CaNiGe2 [Cmcm, no. 63] was studied in DFT-r2SCAN, where its density ρ equals 5.56 g/cm^3, its decomposition energy ΔEd (compound minus competing phases) equals -12 meV atom⁻¹, its cohesive energy Ec equals 4.19 eV atom⁻¹ and its density of states at the Fermi level equals 0.42 per eV per atom. Within DFT-r2SCAN, Sc4Ru3In [P4/mmm, no. 123] is found to have a net magnetic moment μ of 0.00 μB per atom. Within DFT-r2SCAN, Th2Si [I4/mcm, no. 140] is found to have a density ρ of 9.99 g/cm^3, a decomposition energy ΔEd (compound minus competing phases) of 15 meV atom⁻¹, a cohesive energy Ec of 6.07 eV atom⁻¹ and a density of states at the Fermi level of 0.58 per eV per atom. BaAl3 [Cmcm, no. 63] (spin-orbit: if heavy) was studied in linear response in r2SCAN, where its electron-phonon interaction constant λ equals 0.48. Within a thermal average over PBEsol's bands (fitted to HSE06's, with spin-orbit coupling), BeSiSb2 [I-42d, no. 122] (carriers: holes) is found to have a valence-band conductivity effective mass based on HSE06 bands of 0.289 mₑ. Experimentally, FeTiO3 (ilmenite, R-3) has an ordered moment of 4 μB (for Fe). FeTiO3 [Cc] was studied in r2SCAN+U, where its largest atomic magnetic moment equals 3.40 μ_B, its net magnetization equals 0.00 T and its energy advantage of parallel spin alignment over the best alternative arrangement equals -23 meV per magnetic atom. Within DFT-r2SCAN, BaZn2Ga2 [I4/mmm, no. 139] (without spin polarization) is found to have a density ρ of 6.19 g/cm^3, a cohesive energy Ec of 2.52 eV atom⁻¹ and a density of states at the Fermi level of 0.389 per eV per atom. RbLaIn4I8 [I-4, no. 82] was studied in r2SCAN+rVV10, where its formation energy equals -1.02 eV atom⁻¹.